Crystal & Case & Functional & Remark & Log10 of an upper bound on the total one-step unimolecular decomposition rate by way of monomers in s⁻¹ (100 °C) & Log10 of an upper bound on the total one-step unimolecular decomposition rate by way of monomers in s⁻¹ (200 °C) & Log10 of an upper bound on the total one-step unimolecular decomposition rate by way of monomers in s⁻¹ (300 °C) & Log10 of an upper bound on the total one-step unimolecular decomposition rate by way of monomers in s⁻¹ (400 °C) & Temperature at which an upper bound on the total one-step unimolecular decomposition rate by way of monomers reaches 0.01 s⁻¹ [°C] \\
\hline
gaseous RuF5 & 10 Pa mixed with 100 Pa of N$_2$ & unimolecular rate theory on CCSD(T)//PBE0-D3(BJ) & the same calculation in ωB97M-V missed its lab check on main-group rates; the vapour is mostly oligomers, which may decompose faster; faster routes may be missing & -21.5 & -12.0 & -6.2 & -2.4 & 420 \\
gaseous RhCl3 & 10 Pa mixed with 100 Pa of N$_2$ & unimolecular rate theory on PBE0-D3(BJ) & the same calculation in ωB97M-V missed its lab check on main-group rates; the vapour is mostly oligomers, which may decompose faster; faster routes may be missing; the fastest channel needs a change of spin, so may be far slower; a ground state's spin is unsure & -20.4 & -12.3 & -7.2 & -3.6 & 475 \\